Simulation summary

Ba2TaS2Se2(100) in I4/mmm, No. 139, film 4.8 angstroms in thickness
functional: r2SCAN meta-GGA
surface energy γ: 0.52 J m⁻²

Ag2In3(100) in P4/mbm, No. 127, film 3.7 angstroms in thickness
functional: r2SCAN meta-GGA
surface energy γ: 0.61 J m⁻²

CaCo2BP in I4mm, (100) surface, 3.6 Å film
functional: DFT (PBEsol)
surface energy γ: 2.13 J m⁻²

In4GaNAs4(100) in I-4, No. 82, film 9.1 angstroms in thickness
functional: PET-OMat-S (machine-learned potential)
surface energy γ: 0.70 J m⁻²

PdSn in Pnma, (110) surface, 9.9 Å film
functional: MS-PBEl
remark: doubtful: it includes the strain energy of another functional's geometry
surface energy γ: 1.16 J m⁻²

Zr3RuRh2(10-10) in P-3m1, No. 164, film 15.9 angstroms in thickness
functional: rMS-RPBEl
remark: doubtful: it includes the strain energy of another functional's geometry
surface energy γ: 1.74 J m⁻²

CuSe2 in P63/mmc, (11-20) surface, 9.5 Å film
functional: SCAN+rVV10
remark: doubtful: it includes the strain energy of another functional's geometry
surface energy γ: 0.49 J m⁻²

Zr6Mn7(10-11) in R-3m, No. 166, film 12.5 angstroms in thickness
functional: DFT (PBEsol)
surface energy γ: 2.46 J m⁻²

CsNaSb(100) in I4/mmm, No. 139, film 8.2 angstroms in thickness
functional: PET-MAD-S 1.6 (machine-learned potential)
surface energy γ: 0.40 J m⁻²

HgZn2Te3(010) in Imm2, No. 44, film 13.2 angstroms in thickness
functional: DFT-LDA
surface energy γ: 0.40 J m⁻²

HfTi3As2P2 in P3m1, (11-20) surface, 5.3 Å film
functional: HSE06 hybrid DFT
remark: doubtful: it includes the strain energy of another functional's geometry
surface energy γ: 1.71 J m⁻²

rock-salt YSb in Fm-3m, (001) surface, 15.3 Å film
functional: HSE12
remark: doubtful: it includes the strain energy of another functional's geometry
surface energy γ: 0.59 J m⁻²

AgAs2(001) in P21/c, No. 14, film 15.4 angstroms in thickness
functional: vdW-DF-cx
remark: doubtful: it includes the strain energy of another functional's geometry
surface energy γ: 0.93 J m⁻²

SrCa2Al in P4mm, (110) surface, 8.2 Å film
functional: rMS-RPBEl
remark: doubtful: it includes the strain energy of another functional's geometry
surface energy γ: 0.47 J m⁻²

Sc4HfAl2(11-20) in R-3m, No. 166, film 9.6 angstroms in thickness
functional: DFT (PBEsol)
surface energy γ: 1.42 J m⁻²

Ca2Pd6Sb3(10-10) in P-62m, No. 189, film 13.2 angstroms in thickness
functional: optB88-vdW
remark: doubtful: it includes the strain energy of another functional's geometry
surface energy γ: 0.74 J m⁻²

Ag2Cu3In(010) in Cm, No. 8, film 4.6 angstroms in thickness
functional: optB88-vdW
remark: doubtful: it includes the strain energy of another functional's geometry
surface energy γ: 1.25 J m⁻²

Y4AgZn(101) in P4/mmm, No. 123, film 10.2 angstroms in thickness
functional: vdW-DF3-opt2
remark: doubtful: it includes the strain energy of another functional's geometry
surface energy γ: 1.34 J m⁻²

ZrTi5(10-10) in P-62m, No. 189, film 8.9 angstroms in thickness
functional: PET-OMAD-S (machine-learned potential)
surface energy γ: 2.06 J m⁻²

CaMnOS(100) in Cmc21, No. 36, film 3.7 angstroms in thickness
functional: r2SCAN meta-GGA
remark: not the ground state; doubtful: the cells may differ in a second way, such as a distortion that only some of them made, so their differences needn't come from the stated change
surface energy γ: 0.80 J m⁻²

In4PAsSb2 in P3m1, (11-20) surface, 4.4 Å film
functional: MACE-MPA-0 (machine-learned potential)
surface energy γ: 0.33 J m⁻²

Ag2Zn3Ga2(100) in C2/m, No. 12, film 4.3 angstroms in thickness
functional: PET-OMat-S (machine-learned potential)
surface energy γ: 0.67 J m⁻²

LaPtGe2(001) in Cmcm, No. 63, film 8.8 angstroms in thickness
functional: r2SCAN+SOC
remark: doubtful: it includes the strain energy of another functional's geometry
surface energy γ: 1.01 J m⁻²

SrPd2InSi(100) in P4/nmm, No. 129, film 6.5 angstroms in thickness
functional: r2SCAN meta-GGA
surface energy γ: 0.91 J m⁻²